Computed values

Bis(cyclopentadienyl)dimethylhafnium adsorbed on a full inhibitor layer of bis(dimethylamino)dimethylsilane (bound by SiMe2(NMe2)2 + H* → SiC4H12N* + C2H7N; 2.1 per nm²) on amorphous SiO2 film surface with an areal OH density of 4.1/nm² (1.45 nm² supercell) was studied in transition-state theory on ωB97M-V//r2SCAN+rVV10 (remark: not checked against measurements; one patch of a glass that a learned potential made; the slab has a lower form; with estimated vibrations), where its Arrhenius Ea for molecular desorption at 250 °C equals 0.85 eV, its log10 of the molecular desorption rate constant in s⁻¹ at 150 °C equals 7.6, its log10 of the molecular desorption rate constant in s⁻¹ at 250 °C equals 9.6 and its log10 of the molecular desorption rate constant in s⁻¹ at 350 °C equals 10.9.